Simulation summary

| crystal | symmetry | functional | assured conduction-band density of states effective mass at the HSE06 level [m_0] | minimum vertical separation between the two lowest conduction bands near the CBM (HSE06, up to 5 eV) [eV] |
|---|---|---|---|---|
| ZnBeGe2N4 | Pmn21 | HSE | 0.28 | 1.55 |